Calculated properties

- tetragonal BiF5 (No. 100): r²SCAN+D4 E_form -1.71 eV/atom
- Y(OH)Se (P63mc): r²SCAN+rVV10 theoretical band gap 2.73 eV
- tetragonal KInAt4 (No. 121): DFT (r2SCAN) r2SCAN electronic dielectric constant 3.85
- orthorhombic KRhF4 (No. 63): DFT (r2SCAN) V/N 15.7 A^3/atom